Computed values

Q: What does r2SCAN give for H₃GaNF₃ [Aem2, no. 39] (+0.75% biaxial strain in the (010) plane)?
A: The total energy per atom referenced to zero strain is 0.074 meV atom⁻¹ and the average in-plane stress (tensile positive) is 0.644 GPa.

Task: estimate the HSE06 result for Mn₃Ge [Pm-3n, no. 223].
Answer: calculated VBM–CBM gap 0.00 eV
Measurements on Mn3Ge (phase not stated) find a band gap of 0 eV (a metal, no gap).

Q: What does SevenNet-l3i5 (machine-learned potential) give for Sc₄VP₅ [Immm, no. 71]?
A: The formation energy from the elements is -1.28 eV atom⁻¹.

Task: estimate the TM result for CrCo₃ [Pmmm, no. 47] (remark: doubtful).
Answer: atomic volume 10.4 Å3/atom

Task: estimate the HISS result for C₁₀H₂₄Cu₂N₄O₈ [P-1, no. 2] (at 2 GPa) (remark: not the ground state; doubtful: the k-points may have missed a band edge, or a crossing of bands).
Answer: CBM effective mass 6.43 m0

Q: What does LDA give for ordered Cd₀.₂₅Zn₀.₇₅S₀.₅Se₀.₅ [Pmm2, no. 25]?
A: The calculated VBM–CBM gap is 0.91 eV.

Q: What does revM06 give for Y₂SnTe₄ [Cm, no. 8] (at 0.5 GPa)?
A: The calculated E_g^dir is 2.547 eV.

Task: estimate the r2SCAN result for ordered Sc₃Te₀.₅Se₀.₅ [Amm2, no. 38].
Answer: atomic volume 22.5 Å3/atom

Q: What does PBE give for K₂CoAs₂ [Cmcm, no. 63]?
A: The formation energy from the elements is -0.31 eV atom⁻¹.

Task: estimate the HSE06 result for Rb₂NaBi [P6₃/mmc, no. 194].
Answer: atomic volume 44.0 Å3/atom

Q: What does r2SCAN+rVV10 give for Zr₂SnS₂Se₄ [P3m1, no. 156]?
A: The orientationally averaged effective hole mass (harmonic average) is 0.296 m0.

Task: estimate the PBEsol result for CuFe₃PtNi [Pm, no. 6].
Answer: mean distance between the copper site and the 13 closest atoms 2.633 Å

Task: estimate the r2SCAN+D3(BJ)-ATM result for Ca₅Ir₃S₁₂ [P-62m, no. 189] (+1.6% uniaxial strain along [1-100]).
Answer: atomic volume 20.0 Å3/atom

Task: estimate the r2SCAN result for Sr₅Bi₂OTe [P4/mmm, no. 123] (at 3 GPa).
Answer: relative volume variation -6.455 %

Q: What does LDA give for DyPtPb [F-43m] (on the lattice of DyAuPb)?
A: The DOS near E_F (about ±0.2 eV) is 5.966 states/eV per atom, the mean magnitude of the group velocity on the Fermi surface is 0.524 10⁵ m/s, the electron spin polarization in an energy window around E_F is -83.13 % and the maximum site-projected spin moment is 4.751 μB.

Q: What does PET-OMat-S (machine-learned potential) give for W₂RuCo₂Si₄ [P3m1, no. 156]?
A: The atomic volume is 14.7 Å3/atom.